Simulation summary

- the gas-phase protolysis SiH3N(CH3)2 + CH3CH(CH3)OH → SiH2(N(CH3)2)(OCH(CH3)2) + H2: ωB97X-D3(BJ) Si-O distance (new bond in the first product) 1.65 Å, Si-O Mayer bond order (new bond in the first product) 1.14, Hirshfeld charge on the Si in the first product 0.40 e, H-H distance (new bond in the second product) 0.76 Å, H-H Mayer bond order (new bond in the second product) 1.00